Simulation summary

1. amorphous SiO2 of ordinary density, built by bond switching, one Xe atom, at one cell's lowest site, centred 2.8 Å from the nearest atom of the undisturbed glass, closest contact Xe to O 3.04 Å, at rest: r2SCAN+rVV10 (remark: the glass is a bond-switching model) largest harmonic wavenumber of the guest species with the host immobilized 100 cm⁻¹, 2nd highest guest harmonic frequency in the frozen-host approximation 50 cm⁻¹, 3rd highest guest harmonic frequency in the frozen-host approximation 40 cm⁻¹
2. a-SiO_x with x = 1.75 (simulation cell: Si₄₀O₇₀), one N2 molecule, most stable site in a single supercell, center 3.05 Å from the nearest unperturbed host atom, shortest guest–host distance d(N–O) = 3.08 Å, static: r2SCAN+rVV10 (remark: the glass is a bond-switching model) largest harmonic wavenumber of the guest species with the host immobilized 2490 cm⁻¹, 2nd highest guest harmonic frequency in the frozen-host approximation 110 cm⁻¹, 3rd highest guest harmonic frequency in the frozen-host approximation 100 cm⁻¹, 4th highest harmonic frequency from the guest-only partial Hessian 90 cm⁻¹, 5th highest harmonic frequency from the guest-only partial Hessian 50 cm⁻¹
3. amorphous MgAl₂O₄ network, one triplet O2 molecule, at the saddle point of the hop through one cell's limiting aperture, centered 1.03 Å from the closest atom of the undeformed glass, nearest contact O–Al 1.90 Å: r2SCAN+rVV10 (remark: a learned potential made the glass; bonds of the glass change; the search can miss sites where the gas takes an electron or reacts; for the intact gas, which may also react with the glass; the gas reacts beyond the saddle; the barrier is only a lower bound for its path; the gas is partly an ion, which semilocal DFT favours; some of the gas's spin passes to the glass; a lower path may be missing) largest harmonic wavenumber of the guest species with the host immobilized 1110 cm⁻¹, 2nd highest guest harmonic frequency in the frozen-host approximation 470 cm⁻¹, 3rd highest guest harmonic frequency in the frozen-host approximation 400 cm⁻¹, 4th highest harmonic frequency from the guest-only partial Hessian 290 cm⁻¹, 5th highest harmonic frequency from the guest-only partial Hessian 230 cm⁻¹
4. amorphous GeS2, one NH3 molecule, at one cell's bottleneck, centred 2.23 Å from the nearest atom of the undisturbed glass, closest contact N to Ge 2.23 Å, at the transition state: r2SCAN+rVV10 (remark: a learned potential made the glass; a lower path may be missing) largest harmonic wavenumber of the guest species with the host immobilized 3520 cm⁻¹, 2nd highest guest harmonic frequency in the frozen-host approximation 3360 cm⁻¹, 3rd highest guest harmonic frequency in the frozen-host approximation 3270 cm⁻¹, 4th highest harmonic frequency from the guest-only partial Hessian 1620 cm⁻¹, 5th highest harmonic frequency from the guest-only partial Hessian 1600 cm⁻¹, 6th highest harmonic frequency from the guest-only partial Hessian 1220 cm⁻¹
5. amorphous Al₂SiO₅ network, one Kr atom, at one cell's bottleneck, in a ring of 3 Al, 4 Si and 7 O atoms, centred 0.95 Å from the nearest atom of the undisturbed glass, closest contact Kr to Al 2.56 Å, at the transition state: r2SCAN+rVV10 (remark: a learned potential made the glass; bonds of the glass change) largest harmonic wavenumber of the guest species with the host immobilized 190 cm⁻¹, 2nd highest guest harmonic frequency in the frozen-host approximation 150 cm⁻¹
6. amorphous LaAlO₃ network, one N2 molecule, at one cell's bottleneck, in a ring of 2 Al, 2 La and 4 O atoms, centred 1.66 Å from the nearest atom of the undisturbed glass, closest contact N to O 2.46 Å, at the transition state: r2SCAN+rVV10 (remark: a learned potential made the glass; bonds of the glass change; a lower path may be missing) largest harmonic wavenumber of the guest species with the host immobilized 2350 cm⁻¹, 2nd highest guest harmonic frequency in the frozen-host approximation 330 cm⁻¹, 3rd highest guest harmonic frequency in the frozen-host approximation 320 cm⁻¹, 4th highest harmonic frequency from the guest-only partial Hessian 240 cm⁻¹, 5th highest harmonic frequency from the guest-only partial Hessian 170 cm⁻¹